Computed values

Q: What does r2SCAN give for Na2Cu(SO4)2·2H2O [P21/c, #14]?
A: The magnetic moment at the Cu site is 0.73 μB.

Task: estimate the r2SCAN result for Fr3OsO4 [I4/mmm].
Answer: magnetic moment at the Os site 0.34 μB

Q: What does r2SCAN+U give for NaSrFeF6 (sodium strontium iron fluoride) [P212121, #19]?
A: The magnetic moment at the Fe site is 4.08 μB.

Q: What does r2SCAN+rVV10 give for C12H34Gd2N2O26P4 [P-1, #2]?
A: The magnetic moment at the Gd site is 6.87 μB.

Q: What does r2SCAN give for Mn6Co5Pt [Immm]?
A: The magnetic moment at the Pt site is 0.31 μB.

Q: What does r2SCAN give for Ce2Co4GeP3 [P-4m2]?
A: The magnetic moment at the Ce site is -0.35 μB.

Task: estimate the r2SCAN result for Hf3ZrNb8 intermetallic [R3m, #160].
Answer: magnetic moment at the Zr site 0.15 μB

Task: estimate the r2SCAN result for Ti5TaSn2 intermetallic [P-4m2, #115].
Answer: magnetic moment at the Ta site -0.09 μB